We ran HISS on a neutral missing iridium atom in IrNiGe2Si2 [R-3m, no. 166] (24-atom host supercell) and found that its density of states within about 0.4 eV of the Fermi level is 0.239 states/eV per atom. We ran PBEsol on a (110)-oriented TiRu5Si4 surface [P4/mmm, no. 123] (6.2 Å thick film) and found that its surface energy is 2.10 J/m². When a hafnium-on-titanium substitution in Ti2InS [R-3m, no. 166] (sublattice concentration 1/14) is calculated with HSE06, the substitution energy is 0.12 eV. When a (11-20)-oriented FeIr2 surface [P-3m1, no. 164] (4.0 Å thick film) is calculated with r2SCAN, the net moment is 0.87 μB per atom. When Hf2RhAl3 [R-3m, no. 166] is calculated with HSE06, the density of states within about 0.4 eV of the Fermi level is 0.524 states/eV per atom, the shear modulus (Hill average) is 98.03 GPa, the Young's modulus (Hill average) is 241.7 GPa, the elastic constant C11 is 267.2 GPa, the elastic constant C12 is 79.51 GPa and the elastic constant C13 is 90.92 GPa. We ran MACE-MPA-0 (machine-learned potential) on BaPt4Si4 [I4/m, no. 87] and found that its lowest optical phonon at the zone centre (negative if imaginary) is 38.99 cm⁻¹. We ran PET-OMAD-S (machine-learned potential) on Mg2Hg2Te3Se [Pm] and found that its volume is 32.1 Å³ per atom. When a (10-10)-oriented MgIr2 surface [P6_3/mmc, no. 194] (13.4 Å thick film) is calculated with PBEsol, the work function is 4.27 eV. We ran HSE06 on NbNi2Al3 [P4/mmm, no. 123] and found that its density of states within about 0.2 eV of the Fermi level is 0.266 states/eV per atom. We ran r2SCAN+D3(BJ) on a calcium-on-lanthanum substitution (8-fold site) in LaTaN2O [Pmc2_1, no. 26] (sublattice concentration 1/8) and found that its substitution energy is 2.69 eV. We ran r2SCAN on In2TiF6 [C2/m, no. 12] (remark: doubtful: it relaxed to a cell whose proportions differ from the given one's by over 8%) and found that its volume is 18.0 Å³ per atom. When a (100)-oriented Ni2ZrGe2 surface [P4/nmm, no. 129] (5.7 Å thick film) is calculated with TM (remark: doubtful: it includes the strain energy of another functional's geometry), the surface energy is 1.95 J/m². We ran HLE17 on the neutral bromine self-interstitial in ordered FrCl0.25Br0.75 [Pm-3m, no. 221] (32-atom host supercell) and found that its net spin moment of the cell is 0.988 μB and its largest spin moment on one atom is 0.353 μB. When YLuCu4O8 [I-4] is calculated with BEEF-vdW, the net moment is 0.13 μB per atom. We ran PBEsol on the (100) surface of ε-HFeO2 [Pmn21] (8.3 Å film) (remark: doubtful) and found that its electron affinity is 5.55 eV. We ran PET-MAD-S 1.6 (machine-learned potential) on Zr8Cu [I4/mmm] (remark: doubtful: it relaxed to a cell whose proportions differ from the given one's by over 8%) and found that its lowest optical phonon at the zone centre (negative if imaginary) is 68.22 cm⁻¹. We ran HSE12s on Hf2CBi [P63/mmc] and found that its density of states within about 0.2 eV of the Fermi level is 0.373 states/eV per atom. We ran PBEsol on neutral antimony on the iridium site in LaIrSbO [P4/nmm, no. 129] (32-atom host supercell) and found that its density of states within about 0.4 eV of the Fermi level is 0.303 states/eV per atom. When RbAgAu2Se2 [C2/m, no. 12] is calculated with PET-OMat-S+D3(BJ) (machine-learned potential) (remark: doubtful: it relaxed to a cell whose proportions differ from the given one's by over 8%), the energy of formation is -0.37 eV per atom. When a chlorine-on-boron substitution in potassium hexaboride [Pm-3m, no. 221] (sublattice concentration 1/24) is calculated with PBEsol, the density of states within about 0.4 eV of the Fermi level is 0.101 states/eV per atom. We ran HSE06 on an iridium-on-silicon substitution in 2H-silicon carbide (4.17% Ir doping) and found that its net spin moment of the cell is 1 μB and its largest spin moment on one atom is 0.288 μB. We ran SevenNet-0 (machine-learned potential) on V5CrPd2 [P-4m2, no. 115] and found that its transverse speed of sound in a polycrystal is 1.869 km/s and its elastic Debye temperature is 264.2 K. When neutral platinum on the palladium site (site 2 of 5) in PtPd12Bi3 [P4/mmm, no. 123] (32-atom simulation cell, with respect to the elemental phases) is calculated with r2SCAN+SOC (remark: doubtful: it includes the strain energy of another functional's geometry), the defect formation energy is 0.36 eV. We ran r2SCAN on the (11-20) surface of Nb4AlSiC2 [P-6m2] (6.3 Å film) and found that its work function is 3.76 eV.